First-principles data

## triclinic MgMnBr5 in P1, triclinic
r²SCAN+rVV10 results
vertical energy spacing from the valence band edge to the next band below: 0.17 eV
closest approach in energy of the next band to the lowest conduction band in the vicinity of the CBM: 1.75 eV
smallest separation ΔE_min to the next band for near-edge hole states: 0.01 eV

## rhombohedral AgAu3Bi2 in R-3m, rhombohedral
linear response in PBEsol results
electron-phonon coupling constant λ: 0.51